## tetragonal CoMnCaBaO5 in I4/mmm
DFT-PBEsol results
remark: doubtful
ΔH_mix relative to BaCaMn2O5 (P4/mmm) and BaCaCo2O5 (P4/mmm): -11.87 meV per atom